Simulation summary

According to MACE-MPA-0 (machine-learned potential), a neutral Ge vacancy in SnIn2GeP4 [Fmm2] (32-atom cell, from the pure elements) (remark: doubtful: it relaxed to a cell whose proportions differ from the given one's by over 8%) has a formation energy E$_f$ of 0.52 eV.
At the HSE06 hybrid DFT level, the (10-10) surface plane of wurtzite manganese selenide (3.6 Å film) (remark: not the ground state) shows a magnetic moment per atom of 2.50 μB/atom.
At the r2SCAN+rVV10 level, a two-dimensional (2D) nanosheet of GeBiGaTe$_4$ [C2/m] (2 layers) shows a mean nearest-neighbour distance of 2.788 Å, a vertical height h between the lowest and highest atoms of 25.63 Å and an average layer-to-layer distance of 14.41 Å.
According to r2SCAN+SOC, $\mathrm{Au_{Nb}}$ (11-fold site) in pentaniobium trisilicide [Fmmm] (1 in 20) (remark: doubtful: it includes the strain energy of another functional's geometry) has an energy of substitution of 2.35 eV.
According to HSE06 hybrid DFT, Ga$_4$PdSr [Cmcm] has a near-Fermi-level density of states (DOS, window half-width ≈ 0.4 eV) of 0.299 states/eV per atom and an ω$_{max}$(Γ) of the simulation cell of 225.2 cm-1.
According to PBEsol+DMFT, $\mathrm{V_{Li}}^{×}$ in Mn$_2$GaLiO$_6$ [R3] (40-atom cell) has a largest persistent d-electron local moment in the paramagnet of 2.931 μ_B and a largest unscreened (instantaneous) d-shell local moment of 3.141 μ_B.
According to OFR2, Ta$_8$GeS$_{15}$ [R3m] has a near-Fermi-level density of states (DOS, window half-width ≈ 0.4 eV) of 0.516 states/eV per atom.
At the r2SCAN meta-GGA level, Zn$_3$Cd$_3$Te$_4$Se$_2$ [Cm] shows an E$_{form}$ of -0.61 eV atom⁻¹.
At the DFT-LDA level, the (100) surface of MgTiNi [P4/nmm] (7.5 Å film) shows an E$_{vac}$ − E$_F$ of 3.96 eV.
At the r2SCAN meta-GGA level, NbSr$_4$Sb$_3$O$_{14}$ [Cm] shows a density of 5.550 g/cm³, a mean nearest-neighbour distance of 2.041 Å, an a-axis lattice constant of 27.45 Å, a b lattice parameter of 3.954 Å, a c of 5.694 Å and a cell angle beta (conventional cell) of 90.03 °.
According to HSE06 hybrid DFT, $\mathrm{In_{Tl}}$ (site 1 of 2) in Tl$_2$LaNaI$_6$ [R3] (12.5% In) has an a-axis lattice constant of 8.572 Å, a c of 21.99 Å, a mean dopant–neighbour distance over the 6 closest atoms of 3.522 Å and a change in cell volume per atom of -0.121 %.
At the r2SCAN+SOC level, Hg substituting for Zn (next to 2 Au, 6 Mg and 2 Zn) in Mg3Au2Zn4 [C2/m] (1 in 16) (remark: doubtful: it includes the strain energy of another functional's geometry) shows an energy of substitution of -0.08 eV.
According to HSE06 hybrid DFT, the (1 0 0) surface plane of Cd$_3$BeS$_4$ [I-42m] (8.4 Å film) has a theoretical direct band gap of 1.627 eV.
At the r2SCAN meta-GGA level, the (11-20) surface plane of WTaN$_2$ [P3m1] (4.5 Å film) shows an E$_{vac}$ − E$_F$ of 3.65 eV.
According to HSE06 hybrid DFT, the (0 1 0) surface plane of LaBa$_3$O$_4$ [C2/m] (5.7 Å film) has a theoretical band-gap energy of 0.00 eV.
At the EV93 level, BiSr$_2$SbO$_6$ [R3] shows a conduction-band effective mass of 1.02 mₑ.
According to r2SCAN+rVV10, a neutral O interstitial in MnAl5 [P-62m] (36-atom cell) (remark: doubtful: the moment doesn't fit the electron count, so bands are partly filled on this k-mesh) has a net spin magnetisation per cell of 1.517 μ_B and a highest spin moment of any atom of 2.388 μ_B.
According to PET-OMat-S (machine-learned potential), $\mathrm{Mo_{Fe}}$ (site 1 of 4) in Fe$_8$Ti$_3$Sc [R3m] (1 in 24) has an energy of substitution of 1.01 eV.
According to MS1, the (10-10) surface plane of CrLiRb$_2$Br$_6$ [P-3m1] (6.3 Å film) has a magnetic moment per atom of 0.30 μB/atom.
According to HSE06 hybrid DFT, V$_4$Sr$_5$O$_{15}$ [P-3m1] (remark: doubtful: two programs disagree under PBEsol) has an E$_{form}$ of -2.81 eV atom⁻¹.
At the r2SCAN meta-GGA level, $\mathrm{Cu_{i}}^{×}$ in silver orthotellurate [R-3] (26-atom cell) shows a greatest distance moved by any host atom of 1.118 Å.
According to GGA-PBEsol, Zr$_3$Hf$_5$S$_4$ [Cm] (remark: doubtful: the average over energy may be far from the value at the Fermi level itself, and can even change the other way) has a near-Fermi-level density of states (DOS, window half-width ≈ 0.4 eV) of 0.504 states/eV per atom.
At the r2SCAN meta-GGA level, a neutral Zr vacancy in HfZr2Ti2N5 [Immm] (50-atom cell) shows an avg. 1NN radial relaxation around the defect (+ outward, − inward) of 0.060 Å and a greatest distance moved by any host atom of 0.135 Å.
According to HSE06 hybrid DFT, Ru$_3$MnV$_2$ [P4/mmm] (remark: not the ground state; doubtful: it includes the strain energy of another functional's geometry) has an E$_{form}$ of -0.42 eV atom⁻¹.